First-principles data

When MnFe₂Co(112̄0) (space group P6̄m2, no. 187) (4.9 Å thick layer) is calculated with hybrid DFT (HSE06), the calculated energy gap is 0.00 eV. When Cu2GeS2Te (space group Imm2) is calculated with hybrid DFT (HSE06), the calculated energy gap is 1.03 eV. We ran TPSS on HgAl2SnO6 (space group R-3) and found that its calculated energy gap is 1.71 eV. When cubic cesium hafnium bromide(111) (18.7 Å thick layer) is calculated with HSE12s, the calculated energy gap is 4.63 eV. When ZrAsS (space group Immm, no. 71) is calculated with hybrid DFT (HSE06), the calculated energy gap is 0.00 eV. When the (001) surface of Mo4AlS8 (space group I-4m2) (9.7 Å film) is calculated with DFT (r2SCAN), the calculated energy gap is 0.15 eV. We ran hybrid DFT (HSE06) on V₃Al(010) (space group Cmmm, no. 65) (6.4 Å thick layer) and found that its calculated energy gap is 0.00 eV. Experiment gives bulk V3Al (A15, Pm-3n) a band gap of 0 eV (a metal, no gap). We ran PBEsol+DMFT on InMnGaF₆(112̄0) (space group P312, no. 149) (8.1 Å thick layer) and found that its calculated energy gap is 4.05 eV. We ran HSEsol on GaPbIO₆ (space group P312, no. 149) and found that its calculated energy gap is 3.21 eV. When Ti₃Rh₆FeCo₂ (space group C2/m, no. 12) is calculated with DFT (LDA) (remark: not the ground state), the calculated energy gap is 0.00 eV. When PdGaO₂(112̄0) (space group R3̄m, no. 166) (4.4 Å thick layer) is calculated with hybrid DFT (HSE06), the calculated energy gap is 0.00 eV. When B8 magnesium telluride(112̄0) (6.3 Å thick layer) is calculated with hybrid DFT (HSE06), the calculated energy gap is 1.67 eV. As measured, bulk MgTe (phase not stated) has a band gap of 3.49 eV. When BiSb₅Se₆Te₃ (space group Cm, no. 8) is calculated with rMS-RPBEl, the calculated energy gap is 0.49 eV. We ran hybrid DFT (HSE06) on InGa₃AlSb₅ (space group Cm, no. 8) and found that its calculated energy gap is 0.80 eV. When LaPd₂GaGe (space group P4/nmm, no. 129) is calculated with hybrid DFT (HSE06), the calculated energy gap is 0.00 eV. When VNICl₃ (space group P1̄, no. 2) is calculated with rVV10, the calculated energy gap is 0.98 eV.